DFT results

We ran DFT-PBEsol on LiZrRhSn (space group F-43m) and found that its frequency of the lowest Γ-point optical mode (negative values denote imaginary frequencies) is 171.5 1/cm.

When Hf substituting for Ti in TiTa4 (space group R-3m) (1 in 7) is calculated with DFT-r2SCAN, the electronic DOS in a window of about ±0.4 eV centered on the Fermi energy is 1.412 states/eV per atom.

We ran DFT-PBEsol on a substitutional Hf dopant in A7 antimony (1 out of 54) (remark: doubtful) and found that its electronic DOS in a window of about ±0.4 eV centered on the Fermi energy is 0.312 states/eV per atom.

When a neutral vacancy on the O sublattice (5-fold site) in cubic Sr6NbO8 (space group Fm-3m) (supercell of 30 atoms) is calculated with DFT-r2SCAN, the electronic DOS in a window of about ±0.4 eV centered on the Fermi energy is 0.441 states/eV per atom.

We ran DFT-r2SCAN on a (110)-oriented tetragonal Zr4VCN4 surface (space group I4mm) (d_slab = 9.0 Å) and found that its total magnetic moment per atom is 0.21 μ_B/atom.

When the (110) surface of Zr5Ti4Ir4 (space group I4/m) (14.9 Å film) is calculated with DFT-r2SCAN, the γ_surf is 2.20 J/m².

We ran r²SCAN+SOC on a (0001)-oriented rhombohedral iridium surface (space group R-3m) (d_slab = 13.3 Å) (remark: doubtful: it includes the strain energy of another functional's geometry) and found that its γ_surf is 2.29 J/m².

We ran BEEF-vdW on Ta substituting for Hf in HfCo2Al (space group Fm-3m) (1 in 8) and found that its electronic DOS in a window of about ±0.4 eV centered on the Fermi energy is 0.470 states/eV per atom, its electron spin polarization in an energy window around EF is 48.37 %, its total spin magnetic moment of the cell is 8.985 Bohr magnetons and its maximum local spin moment is 0.662 Bohr magnetons.

We ran OFR2 on a Pt-on-Cu substitution in cubic TiCo4Cu (space group F-43m) (1 out of 4) (remark: doubtful: it includes the strain energy of another functional's geometry) and found that its energy of substitution is -1.11 eV.

When tetragonal CsRbPdH4 (space group P-4n2) is calculated with SevenNet-l3i5 (machine-learned potential), the Voigt–Reuss–Hill shear modulus is 3.76 GPa, the Young's modulus (Voigt–Reuss–Hill average) is 10.11 GPa, the highest Γ-point phonon frequency of the simulation cell is 1933 1/cm, the mixing enthalpy with respect to P42/mnm Cs2PdH4 and P42/mnm Rb2PdH4 is 5.983 meV/atom, the ν (Hill average) is 0.344 and the polycrystalline longitudinal sound velocity is 2.199 km/s.

We ran HSE06+SOC on triclinic CrGe2F6 (space group P-1) and found that its maximum local spin moment is 3.752 Bohr magnetons and its magnitude of the largest atomic orbital magnetic moment is 0.040 Bohr magnetons.

When a (11-20)-oriented film of SrCu3 (roughly 10 Å in thickness, outermost Cu sites occupied by Zn) is calculated with DFT-HSE06, the calculated Eg is 0.00 eV.

We ran DFT-PBEsol on a Cl-on-F substitution (site 2 of 5) in monoclinic CsBC2F8 (space group P2_1/m) (1 out of 16) and found that its calculated largest gap near EF is 5.888 eV and its calculated energy gap between occupied and unoccupied states is 5.888 eV.

When a neutral vacancy on the Si sublattice in tetragonal LaCo2SiP (space group I4mm) (supercell of 25 atoms) is calculated with PBEsol+DMFT, the largest persistent d-electron local moment in the paramagnet is 0.338 Bohr magnetons and the highest instantaneous on-site magnetic moment of the d electrons is 1.424 Bohr magnetons.

We ran DFT-PBEsol on a (010)-oriented monoclinic La2AgSi surface (space group P2_1/m) (d_slab = 8.8 Å) and found that its electronic DOS in a window of about ±0.2 eV centered on the Fermi energy is 0.978 states/eV per atom.

We ran mBEEF on a (11-20)-oriented trigonal ordered Ge0.5Si2.5C surface (space group P3m1) (d_slab = 6.7 Å) and found that its electron affinity (EA) is 4.71 eV.

When the neutral O interstitial in tetragonal SrRu2GeP (space group I4mm) (supercell size: 25 atoms, reference: pure elements) is calculated with SevenNet-l3i5 (machine-learned potential), the ΔEf is -2.38 eV.

We ran GAM on NaBC (space group P-6m2) and found that its mean atomic volume is 9.6 Å³ per atom.

When a neutral vacancy on the Cu sublattice in trigonal Li2CuAs (space group P-3m1) (supercell of 32 atoms) is calculated with DFT-PBEsol, the electronic DOS in a window of about ±0.4 eV centered on the Fermi energy is 0.112 states/eV per atom.

When K2PdF4 (space group C2/m) is calculated with DFT-HSE06, the mean atomic volume is 18.1 Å³ per atom.

When CuSbF6 (space group P-31c) is calculated with r²SCAN+D4, the electronic DOS in a window of about ±0.4 eV centered on the Fermi energy is 0.553 states/eV per atom.

We ran DFT-r2SCAN on monoclinic CsCuCdSeS (space group C2/m) and found that its ⟨dNN⟩ for Se is 2.259 Å and its ⟨dNN⟩ for S is 2.144 Å.

When Sn substituting for Al in ZrRuAl (space group P31m) (1 in 9) is calculated with DFT-r2SCAN, the cell length a is 7.346 Å, the c-axis length is 3.307 Å, the average distance from the dopant site to its 4 nearest neighbors is 2.715 Å and the ΔV/V (per-atom volumes) is 1.238 %.

When a Cl-on-S substitution (site 1 of 2) in monoclinic Pb7S3Se4 (space group C2/m) (1 out of 9) is calculated with DFT-r2SCAN, the cell length a is 7.514 Å, the lattice parameter b is 4.308 Å, the c-axis length is 24.77 Å, the average distance from the dopant site to its 6 nearest neighbors is 3.168 Å and the ΔV/V (per-atom volumes) is 0.846 %.